Simulation summary

Crystal; Case; Method; Remark; C_Q(¹⁷O) [MHz]
amorphous InGaZnO4 of low density (4.75 g/cm³); "O atom (bonded to 1 In and 2 Zn; 3.03 Å from the defect) at interstitial H (charge -1; as a hydroxyl; nearest metals Ga at 2.3 Å, Zn at 2.5 Å, Ga at 2.7 Å, Ga at 2.8 Å and Zn at 3.0 Å)"; HSE06 on r²SCAN geometries; "such values missed their lab check; a learned potential made the glass; it may ionize in a larger cell; metals trap two of the electrons, and in HSE06 such forms are almost never as stable as charge +1; includes a lasting rearrangement of the glass"; 4.36